Compound & Space group & Functional & Optical index n & Birefringence Δn \\
\hline
La$_{4}$O$_{4}$Se$_{3}$ & Amm2 & r2SCAN, of the electrons alone, at long wavelengths & 2.669 & 1.087 \\